DFT results

r2SCAN molecular dynamics predicts that one impact of a neutral 15 eV He atom on bare W(100) (incident along the normal, on a line that passes 0.81 Å from W at the top and 1.67 Å from W 1.5 Å below the top, slab at 0 K) (remark: one trajectory, not a mean) has a kinetic energy of the atoms that stay (at the run's end, after 100 fs) of 0.22 eV, a gain in potential energy (at the run's end, after 100 fs) of 0.57 eV and an energy carried off by the damping that stands for the surrounding solid (at the run's end, after 100 fs) of 0.03 eV.